Calculated properties

crystal  space group  method  min. optical phonon freq. at Γ (imag. as negative) [cm⁻¹]
Sc₃Na₂RbSe₆  Cm  HSE06  77.43
NiNbSi  Imma  SevenNet-l3i5 (machine-learned potential)  126.5